Calculated properties

| Compound | Space group | Theory | Remark | Bulk modulus [GPa] |
|---|---|---|---|---|
| GaB₂As₂Sb | P3m1 | DFT-LDA | - | 102 |
| TiSi₄C₅ | R3m | PET-MAD-S 1.6+D3(BJ) (machine-learned potential) | - | 201 |
| copper(II) sulfide (CuS) | F4̄3m | PET-MAD-S 1.6 (machine-learned potential) | - | 94 |
| ordered In₀.₅Ga₀.₅Sb | P3m1 | GGA-PBEsol | - | 46 |
| IrCo2PdSi4 | Pm | MACE-MPA-0 (machine-learned potential) | - | 174 |
| ordered Ta₀.₅Nb₀.₅ | Pm3̄m | GGA-PBE | - | 183 |
| NbHfO₄ | P2₁/c | MACE-MPA-0 (machine-learned potential) | - | 206 |
| CSi₇ | Pm | r²SCAN | - | 108 |
| Cd₂YGe₂ | P3̄m1 | PET-MAD-S 1.6 (machine-learned potential) | - | 65 |
| Sn₃Se₂Te | P3̄m1 | rSCAN | - | 50 |
| MnCdO₂ | R3̄m | SevenNet-l3i5 (machine-learned potential) | - | 119 |
| Li2PbNSb | P4/mmm | GGA-PBE | - | 54 |
| AgAl | R-3m | SevenNet-0 (machine-learned potential) | - | 95 |
| ordered CdS₀.₂₅Se₀.₂₅Te₀.₅ | P2/m | GGA-PBE | - | 55 |
| CaCdGeP2 | P63mc | SevenNet-l3i5 (machine-learned potential) | - | 41 |
| MnCoLi₆N₄ | I222 | WC | doubtful | 111 |